First-principles data

At the r2SCAN+rVV10 for the defects, against the other code's G0W0 band edges level, MgLiBN$_2$ (space group I-4m2) shows a p-type doping limit above G0W0's valence-band top of 2.86 eV and a n-type doping limit below G0W0's conduction-band bottom of 0.05 eV.

At the r2SCAN for the defects, against the other code's G0W0 band edges level, anatase titanium dioxide (space group I4$_1$/amd) shows a p-type doping limit above G0W0's valence-band top of 1.79 eV and a n-type doping limit below G0W0's conduction-band bottom of -0.90 eV.

According to r2SCAN for the defects, against the other code's G0W0 band edges, ilmenite NaBiO3 (space group R-3) has a p-type doping limit above G0W0's valence-band top of 2.23 eV and a n-type doping limit below G0W0's conduction-band bottom of -1.34 eV.

At the r2SCAN for the defects, against the other code's G0W0 band edges level, InAgSi$_2$O$_6$ (space group C2/c) shows a p-type doping limit above G0W0's valence-band top of 0.94 eV and a n-type doping limit below G0W0's conduction-band bottom of 2.08 eV.

According to r2SCAN for the defects, against the other code's G0W0 band edges, LiSb3O8 (space group P21/c) has a p-type doping limit above G0W0's valence-band top of 2.08 eV and a n-type doping limit below G0W0's conduction-band bottom of -1.13 eV.

According to r2SCAN for the defects, against the other code's G0W0 band edges, B$_3$As$_2$P (space group Cmc2$_1$) has a p-type doping limit above G0W0's valence-band top of -0.79 eV and a n-type doping limit below G0W0's conduction-band bottom of -0.30 eV.

At the r2SCAN for the defects, against the other code's G0W0 band edges level, LiAl2SbTe2 (space group I-4m2) shows a p-type doping limit above G0W0's valence-band top of 1.05 eV and a n-type doping limit below G0W0's conduction-band bottom of 0.05 eV.

According to r2SCAN+rVV10 for the defects, against the other code's G0W0 band edges, PrOI (praseodymium oxyiodide) (space group P4/nmm) has a p-type doping limit above G0W0's valence-band top of 0.61 eV and a n-type doping limit below G0W0's conduction-band bottom of -0.28 eV.

According to r2SCAN+rVV10 for the defects, against the other code's G0W0 band edges, rock-salt BaO (space group Fm-3m) has a p-type doping limit above G0W0's valence-band top of 0.59 eV and a n-type doping limit below G0W0's conduction-band bottom of -0.80 eV.

At the r2SCAN for the defects, against the other code's G0W0 band edges level, TbBi2O4Cl (space group P4/mmm) shows a p-type doping limit above G0W0's valence-band top of 1.47 eV and a n-type doping limit below G0W0's conduction-band bottom of -0.78 eV.

At the r2SCAN for the defects, against the other code's G0W0 band edges level, Si$_5$O$_4$Se$_6$ (space group I-4) shows a p-type doping limit above G0W0's valence-band top of -0.01 eV.